{"compound": "Pb₂ZnF₆", "space_group": "I4/mmm", "method": "DFT (r2SCAN)", "volume [Å³/atom]": 13.7}
{"compound": "ZnSeO₄", "space_group": "Cmcm", "method": "DFT (r2SCAN)", "volume [Å³/atom]": 12.1}
{"compound": "NSF₃", "space_group": "P6₃mc", "method": "r²SCAN+D4", "volume [Å³/atom]": 16.5}
{"compound": "ReAlSi", "space_group": "C2/m", "method": "r²SCAN+rVV10", "volume [Å³/atom]": 13.4}